First-principles data

Crystal; System; Theory; Remark; Result
reaction MoH2(Cp)* → MoH(Cp)* + H* on Mo(111); -; rev-vdW-DF2; this method missed its lab check; reaction barrier measured from the adsorbed reactant 0.13 eV
amorphous 5:1:6 indium-gallium-zinc oxide; "Zn atom (neighbours O at 1.90, 1.91 and 1.95 Å; H at 1.69 Å; nearest metal Zn at 2.96 Å; 1.69 Å from the defect) at an O vacancy holding one H (charge +1; as H on metal; the missing O was bonded to 2 In and 2 Zn; nearest metals Zn at 1.9 Å, In at 2.0 Å, In at 2.2 Å, Zn at 2.4 Å and Zn at 3.0 Å)"; HSE06 ΔSCF on r2SCAN geometries; "not checked against measurements; a learned potential made the glass; without the cell's charged background, about 0.2 eV higher per unit of positive charge"; E_B(Zn 2p) − ⟨E_B(Zn 2p, defect-free film)⟩ 0.37 eV